Within r2SCAN on HSE06 geometries, Os on the In site in bixbyite indium oxide (charge +3, spin 1, on the In site with 6 O at a mean 2.19 Å, about C2 symmetry, nucleus: In with 6 O at 2.08 to 2.43 Å, 3.43 Å from the atom with the most spin, mean of 2 alike) (remark: the sign means little, as η is near 1) is found to have a C_Q(¹¹⁵In) of -61.8 MHz.